Crystal	Symmetry	System	Functional	Result
Ti0.5Cr0.5Rh3	Pm-3m	random alloy	r2SCAN meta-GGA	site-averaged size of the atomic-sphere spin moment on chromium 2.75 μ_B; site-averaged size of the atomic-sphere spin moment on titanium 0.20 μ_B
Ti6Rh7Al16	Fm-3m	(110) surface, ending in Ti (out of Ti2Al2) over Ti2Rh3Al8	r2SCAN meta-GGA	work function 4.47 eV